Calculated properties

We ran DFT-r2SCAN on tetragonal ThCo₂Ge₂ [I4/mmm, tetragonal] and found that its energy of formation is -0.57 eV per atom.
We ran r2SCAN+rVV10 on tetragonal Ag₂MgSiO₄ [I4̄, tetragonal] and found that its energy of formation is -1.97 eV per atom.
We ran r2SCAN+rVV10 on orthorhombic Sc₃BO₆ [Pnma, orthorhombic] and found that its energy of formation is -3.59 eV per atom.
We ran DFT-r2SCAN on orthorhombic SrCuO₂ [Cmcm, orthorhombic] and found that its energy of formation is -1.94 eV per atom.